First-principles data

1. Sc3Fe2Zn (P4/mmm): r²SCAN first-neighbor distance r(Fe–Fe) 2.66 Å, shortest Sc–Fe bond length 2.72 Å, shortest Sc–Zn bond length 2.91 Å
2. PrCd11 (Pm-3m): r²SCAN first-neighbor distance r(Cd–Cd) 2.88 Å, shortest Pr–Cd bond length 3.52 Å
3. Ca3Ga2Sn2 (Immm): r²SCAN first-neighbor distance r(Ga–Ga) 2.39 Å, shortest Ga–Sn bond length 2.67 Å, shortest Ca–Ga bond length 3.22 Å
4. SrPbTeO6 (P-31c): r²SCAN shortest Te–O bond length 1.94 Å, shortest Pb–O bond length 2.18 Å, shortest Sr–O bond length 2.55 Å
5. CeAgSn (P63mc): r²SCAN shortest Ag–Sn bond length 2.84 Å, shortest Ce–Ag bond length 3.18 Å
6. MgAg8In2 (C2/m): r²SCAN shortest Ag–In bond length 2.87 Å, first-neighbor distance r(Ag–Ag) 2.89 Å, shortest Mg–Ag bond length 2.91 Å
7. MnIr5Al4 (P4/mmm): r²SCAN shortest Ir–Al bond length 2.55 Å, shortest Mn–Ir bond length 2.66 Å
8. CuC2N3 (Cmcm): r2SCAN+rVV10 shortest C–N bond length 1.17 Å, shortest Cu–N bond length 1.79 Å
9. Ag3ReCl7 (Cm): r2SCAN+rVV10 shortest Re–Cl bond length 2.30 Å, shortest Ag–Cl bond length 2.46 Å
10. YBi2S4Cl (C2/m): r2SCAN+rVV10 shortest Bi–S bond length 2.68 Å, shortest Y–S bond length 2.71 Å, shortest Bi–Cl bond length 3.20 Å
11. Ti2PdPt9 (P4/mmm): r²SCAN shortest Ti–Pt bond length 2.67 Å, first-neighbor distance r(Pt–Pt) 2.74 Å, shortest Pd–Pt bond length 2.77 Å
12. Mg2Ag3Al2 (C2/m): r²SCAN shortest Ag–Al bond length 2.72 Å, shortest Mg–Ag bond length 2.83 Å
13. LaZn2 (P-62m): r²SCAN first-neighbor distance r(Zn–Zn) 2.77 Å, shortest La–Zn bond length 3.04 Å
14. La2NiGe (Pnma): r²SCAN shortest Ni–Ge bond length 2.53 Å, shortest La–Ni bond length 2.77 Å
15. Cs3Hg2MnCl9 (R-3m): r2SCAN+U+rVV10 shortest Mn–Cl bond length 2.56 Å, shortest Hg–Cl bond length 2.61 Å, shortest Cs–Cl bond length 3.67 Å
16. Sc3Pt2Si3 (Cmcm): r²SCAN first-neighbor distance r(Si–Si) 2.41 Å, shortest Pt–Si bond length 2.42 Å, shortest Sc–Pt bond length 2.83 Å, shortest Sc–Si bond length 2.84 Å